- Pb2S (P4/nmm): r2SCAN+rVV10 crystallographic density D$_x$ 8.71 g/cm³, signed distance to the hull of all other phases (positive above) 203 meV per atom, cohesive energy E$_c$ 3.34 eV atom⁻¹, Fermi-level density of states 0.31 per eV per atom